Computed values

| compound | space group | theory | calculated band gap [eV] |
|---|---|---|---|
| BaSn2O5 | Pbam | r²SCAN | 2.21 |
| Mn3Bi | P63/mmc | r²SCAN | 0.00 |
| CsK4BaMg8Ga8(NO)F48·2H2O | P1 | HSE | 3.78 |
| Al(N3)3 | R-3m | r²SCAN | 3.49 |
| Hf3Si5 | I41/amd | r²SCAN | 0.00 |
| Au2AgGa | Pmma | GGA-PBEsol | 0.00 |
| Cr5Ge | R-3m | r²SCAN | 0.00 |
| GaGeTe | R-3m | r2SCAN+D4 | 0.56 |
| CHPNF5 | Pnma | GW (G0W0 from r2SCAN) | 12.86 |
| ordered Sc0.2Ga0.8N | Cmc21 | r²SCAN | 2.89 |
| Sn3S5 | P21/m | r2SCAN+rVV10 | 0.73 |
| Ca2YCuOs4O14 | C2 | r2SCAN+U | 0.00 |